Calculations on a neutral As atom interacting with a neutral Ir atom in vacuum (lowest electronic state found, relative to the separate atoms) with scalar-relativistic PBE0 (remark: not checked against measurements) yield a V(r = 0.35 Å) of 8714.0 eV, a V(r = 0.4 Å) of 5960.0 eV, a V(r = 0.45 Å) of 4205.0 eV, a V(r = 0.5 Å) of 3011.5 eV, a V(r = 0.6 Å) of 1572.7 eV and a V(r = 0.7 Å) of 874.3 eV.

With PBEsol ΔSCF on r2SCAN+rVV10 geometries, we obtain for an N atom (in C6H18HfN3; bonded to 2 C and Hf, and to Hf of the surface) of the adsorbed product of the step O-H* + Hf(NMe2)4 → O-Hf(NMe2)3* + HNMe2 on hydroxylated monoclinic HfO2(001) surface (7.6 bridging OH/nm²) (coverage 0.95 per nm²) (remark: not checked against measurements; the product may have lower forms) a N 1s binding energy shift relative to N bonded to 2 C and one Hf in gas-phase TDMAH of -0.04 eV.

With ωB97M-V/SMD//B3LYP-D4, we obtain for aqueous-phase Si–H scission of Si(OH)2F-H by the HF2⁻ ion (3 further explicit waters, etchant at 1 mol/L, associative path) (remark: this method missed its lab check) an electronic part (gas phase) of the Gibbs activation barrier at 25 °C of -57.0 kJ/mol, a continuum solvation contribution to ΔG‡ at 25 °C of 50.4 kJ/mol, a vibrational zero-point term in the activation Gibbs energy at T = 25 °C of 7.0 kJ/mol, a thermal correction to ΔH‡ at 25 °C (ZPE not included) of -2.5 kJ/mol and a −TΔS contribution to ΔG‡ at 25 °C of 56.4 kJ/mol.

With r2SCAN on HSE06 geometries, we obtain for Ir substituting for Si in alpha-quartz O2Si (P3_221, No. 154) (charge -3, spin 1, about C1 symmetry, nucleus: Si with 4 O at 1.56 to 1.65 Å, 3.36 Å from the atom with the most spin) (remark: the ground state is unsure; the isotropic part lacks core polarization) an A_iso(²⁹Si) of -5.99 MHz and an anisotropic ²⁹Si hyperfine constant b (A∥ = a + 2b) of -1.09 MHz.

Calculations on gaseous Ga(CH3CH)(C2H5)2 with ωB97X-D3(BJ) yield a dipole moment μ of 0.57 D.

With RPBE//rev-vdW-DF2, we obtain for the reaction CCHC(C)O* → CCC(C)O* + H* on Mo(110) an activation barrier relative to the adsorbed reactant of 1.15 eV.

With hybrid DFT (HSE06), we obtain for an O atom (bonded to 1 H at 0.97 Å, 1 Al at 1.80 Å and 1 Zn at 2.01 Å; bonded to the added H; 0.1 Å into the amorphous InGaZn4O7 from the interface) at C on O's site with added H (charge 0; spin moment 1 μB; 1.4 Å into the amorphous InGaZn4O7 from the interface) in a stack of a-Al2O3 on a-InGaZn4O7 (remark: one small model of the interface; includes a wider rearrangement of the stack; a lower structure may be missing) a ground-state intrinsic atomic orbital charge q_IAO of O of -0.87 e.

With optB88-vdW//rev-vdW-DF2, we obtain for RuO4(g) → Ru(s) + 2 O2(g) (remark: this method missed its lab check, putting depositions too far uphill) a reaction energy without zero-point or thermal corrections of 3.45 eV, a reaction free energy at 200 °C with each gas at 1 bar of 2.67 eV, a reaction free energy at 300 °C with each gas at 1 bar of 2.51 eV and a reaction free energy at 400 °C with each gas at 1 bar of 2.35 eV.

With PBEsol on rescaled r2SCAN geometries, we obtain for an unsupported (110) film with a thickness of 1.06 nm, made of AlIr (Pm-3m, No. 221) (5 atomic layers, with 7.9 O atoms/nm² adsorbed in an ordered layer on the top face, 300 K, current along [001]) (remark: not checked against measurements) a ballistic electrical conductance per unit transverse length of 10.2 G₀/nm, a G_ballistic/A of 0.747 ×10¹⁵ S/m², a bulk-normalized ballistic conductance per area of 2.18, a ratio of electrical conductivity to that of the bulk for a common constant relaxation time of 2.22 and a ballistic conductance ratio G/G_clean (same crystallographic direction) of 0.932.

Calculations on the aqueous cleavage of the Si-O bond of Si(OH)2-O in the ring Si(OH)2O(Si(OH)2O)2 (a cluster model of strained SiO2) by water (3 further explicit waters, in pure water, associative path) with ωB97M-V/SMD//B3LYP-D4 (remark: this method missed its lab check) yield a reactant-complex free energy at 25 °C, referenced to the free reactants of -5.1 kJ/mol, a ΔG(INT) vs. separated reactants (adduct, 25 °C) of 73.5 kJ/mol, a free-energy change from the separated reactants to the second transition state (Si–O bond scission accompanied by hydrogen transfer) at 25 °C of 81.2 kJ/mol and a free energy of the product complex with respect to the isolated reactants at 25 °C of 6.4 kJ/mol.

Calculations on Sn substituting for Ga complexed with a Ga vacancy in monoclinic Ga2O3 (in its lowest form at each charge) with DFT (r2SCAN) (remark: not checked against measurements) yield a min eig(P_ij), elastic dipole tensor, q = -2, E_F − E_VBM = 0 (positive for expansion) of -1.0 eV, an elastic dipole P_mid (intermediate eigenvalue, positive for outward expansion of the crystal), charge -2, E_F = VBM of 8.0 eV and a maximum eigenvalue of the elastic dipole tensor P_ij for q = -2 and E_F = E_VBM (positive = expansive) of 17.5 eV.

Calculations on an added Sn atom (bonded to 6 O at 1.99 to 2.13 Å; 3.1 Å into the amorphous In3GaZn2O8 from the interface) at Sn on In's site with added H (charge +2; 4.4 Å into the amorphous In3GaZn2O8 from the interface) in a stack of a-HfO2 on a-In3GaZn2O8 with r2SCAN ΔSCF on HSE06 geometries (remark: atoms' shifts narrowly missed their lab check; one small model of the interface) yield a Sn 3d5/2 core-electron binding energy (CEBE) relative to E_v of amorphous In3GaZn2O8, after one-point calibration to experiment of 485.65 eV.